amorphous InGaZnO4, O atom (bonded to 1 In, 1 Ga and 2 Zn; 3.21 Å from the defect) at an O vacancy (charge +2; the missing O was bonded to 2 Ga and 1 Zn; nearest metals Ga at 2.1 Å, Zn at 2.2 Å, Ga at 2.6 Å, Zn at 3.0 Å and In at 3.2 Å) | HSE06 on r2SCAN geometries (remark: such values missed their lab check; a learned potential made the glass) | nuclear quadrupole coupling constant C_Q of ¹⁷O: -2.93 MHz